First-principles data

Calculations on rhombohedral Cu2In3Sn (space group R3m) with r2SCAN, from the Fermi surface yield a mean intraband plasma frequency of 7.58 eV.
Calculations on L10 MgIn with r2SCAN+rVV10, from the Fermi surface yield a mean intraband plasma frequency of 9.51 eV.
Calculations on cubic CdIn5O8 (space group F-43m) with r2SCAN+rVV10, from the Fermi surface yield a mean intraband plasma frequency of 2.93 eV.
With r2SCAN+rVV10, from the Fermi surface, we obtain for cubic LiSb2Se4 (space group Fd-3m) a mean intraband plasma frequency of 2.41 eV.
With r2SCAN, from the Fermi surface, we obtain for HfTa3C4 (space group Pm-3m) a mean intraband plasma frequency of 7.35 eV.
With r2SCAN, from the Fermi surface, we obtain for L12 TiZn3 (space group Pm-3m) a mean intraband plasma frequency of 3.81 eV.
Calculations on trigonal InBi2 (space group P-3m1) with r2SCAN+rVV10, from the Fermi surface yield a mean intraband plasma frequency of 8.28 eV.
With r2SCAN+rVV10, from the Fermi surface, we obtain for tetragonal Au2HgZn2 (space group I4/mmm) a mean intraband plasma frequency of 8.50 eV.